Simulation summary

When (10-10) cleavage through a layer of substitutional Mo on Ta sites in TaN (tantalum(III) nitride) [No. 187] (WC structure type, 2.95 Mo/nm² = 1 per 4 primitive 2D cells, no net cell charge, interplanar spacing at the cut 1.70 Å, terminations N and Ta on the two faces) is calculated with r²SCAN (remark: r2SCAN probably overstates the clean faces' magnetism), the largest site magnetic moment with the two halves pulled rigidly apart by 0.65 Å is 0.55 Bohr magnetons, the largest site magnetic moment with the two halves pulled rigidly apart by 0.9 Å is 0.77 Bohr magnetons, the largest site magnetic moment with the two halves pulled rigidly apart by 1.4 Å is 0.63 Bohr magnetons, the largest site magnetic moment with the two halves pulled rigidly apart by 2.2 Å is 0.88 Bohr magnetons and the largest local moment μ_max in the unrelaxed, widely separated halves is 0.76 Bohr magnetons. When an unsupported 1.19-nm-thick nanosheet with (0001) faces, made of Co (cobalt metal) [No. 194] (6 atomic layers thick, top surface covered by an ordered nitrogen overlayer at 9.6 atoms nm⁻²) is calculated with GGA-PBEsol, the max. site magnetic moment is 1.70 Bohr magnetons, the algebraically smallest magnetic moment on any atom (largest moment defined as positive) is -0.04 Bohr magnetons and the summed site magnetic moments Σm_i per 13-atom cell is 17.43 Bohr magnetons.